We ran rev-vdW-DF2 on AlH(CH3)Cl adsorbed on Al/Sc-terminated Al3Sc(111) (remark: some starts fell apart, so it may be short-lived) and found that its Al–Cl bond distance in the adsorbate is 2.26 angstrom and its Al–H bond distance in the adsorbate is 1.74 angstrom.